DFT results

HSE06 run on MoIr₅Al₄ (No. 123) finished: formation energy = -0.98 eV/atom
rVV10 run on Ca₂Rh₃Li (No. 166) finished: formation energy = -0.41 eV/atom